First-principles data

| crystal | space group | case | experiment | theory | remark | result |
|---|---|---|---|---|---|---|
| VCoGe | P6$_{3}$/mmc | - | - | r2SCAN meta-GGA | - | density of states within about 0.2 eV of the Fermi level 0.992 states/eV per atom |
| Hf$_{3}$S$_{5}$Se | - | 2D slab, strained -0.75% along both in-plane axes | - | RPBE | - | ionization energy 6.18 eV |
| Ge4SSe2Te | Pm | +2% biaxial strain in the (001) plane | - | rev-vdW-DF2 | - | hole mass (harmonic mean over directions) 0.487 m_e; energy relative to the unstrained cell 4.725 meV/atom; mean in-plane stress, positive in tension 1.543 GPa |
| InGa$_{2}$AsSb$_{2}$ | P3m1 | - | - | BLYP | - | volume 32.2 Å³ per atom |
| BaIn$_{4}$Si$_{3}$ | P4/mmm | uniaxial [100] strain of +2.4% | - | GGA-PBE | - | density of states within about 0.2 eV of the Fermi level 0.487 states/eV per atom; energy relative to the unstrained cell 0.638 meV/atom; uniaxial stress, positive in tension 0.264 GPa |
| Ge$_{2}$STe | P4/nmm | pressurized to 3 GPa | - | GGA-PBEsol | - | volume 21.6 Å³ per atom |
| Li2AsBiO6 | R3 | - | - | r²SCAN+rVV10 | - | volume 10.7 Å³ per atom |
| half-Heusler HfPtSn | - | - | - | GGA-PBE | - | lowest optical phonon at the zone centre (negative if imaginary) 146.5 cm⁻¹ |
| BaSr$_{2}$Sn$_{3}$O$_{9}$ | P4/mmm | uniaxial [110] strain of +0.8% | - | HSE06@PBE | - | computed smallest direct gap 3.489 eV |
| Ga$_{4}$C | R$\bar{3}$m | - | - | GGA-PBE | without LO-TO splitting | highest zone-center phonon 353 cm⁻¹ |
| ZrMoS$_{3}$Te | P3m1 | - | - | PBE+D3(BJ) | - | computed band gap 0.00 eV |
| AlB$_{7}$N$_{8}$ | P$\bar{6}$m2 | - | - | r²SCAN+D3(BJ) | - | lattice constant a 2.602 Å; lattice constant c 26.81 Å; density 2.267 g/cm³; mean distance to the nearest neighbour 1.502 Å; shortest distance from Al to its first shell of neighbours 1.502 Å; longest distance from Al to its first shell of neighbours 1.502 Å |
| ScInGaN3 | Imm2 | - | - | GW (G0W0 from PBE) | - | computed band gap 1.88 eV |
| bixbyite Al$_{2}$O$_{3}$ | Ia$\bar{3}$ | - | Al2O3 (phase not stated): band gap = 8.8 eV | HSE06@PBE | - | computed band gap 7.02 eV |
| BaSrZr2O6 | P4/mmm | -2.4% biaxial strain in the (110) plane | - | GGA-PBE | - | lattice constant a 4.191 Å; lattice constant c 8.208 Å; density 5.803 g/cm³; mean distance to the nearest neighbour 2.234 Å; shortest distance from Ba to its first shell of neighbours 2.902 Å; longest distance from Ba to its first shell of neighbours 3.023 Å |
| ZnTlScO$_{4}$ | R3m | - | - | GGA-PBE | without LO-TO splitting | highest zone-center phonon 549 cm⁻¹ |